Within rev-vdW-DF2, the RuCl4* → RuCl3* + Cl* step on CsCl-type RuSi(110) with Ru/Si termination and a CH3 precoverage of 7.2 nm⁻² (simulation cell of 0.97 nm² in the surface plane) (remark: the saddle has no imaginary mode on a rigid slab; the surface itself rearranges; the layer rearranges into a higher form than its reference, and a lower one may exist) is found to have a Ru-Cl distance in the transition state (breaking bond) of 3.87 Å, a net Bader charge on the adsorbate in the transition state of -1.56 e and a zero-point correction to the forward barrier of -0.01 eV.